Calculated properties

With GGA-PBE, we obtain for ScGaN2 (#12) an ε_s of 132.0.
Calculations on a two-dimensional crystal of 3R-MoSe2 (thickness of 2 layers) with rev-vdW-DF2 yield a conduction band minimum below the vacuum level of 4.11 eV.
With GGA-PBEsol, we obtain for a two-dimensional crystal of TiS3 (remark: doubtful: the gap is so narrow that the bands may be inverted) an electron effective mass of 0.54 m_e.
Calculations on Be3B2O6 (#136) with GGA-PBEsol yield a ΔH_f of -2.45 eV atom⁻¹. Measurements on Be3B2O6 (phase not stated) find a formation enthalpy of -3134 kJ/mol (298 K).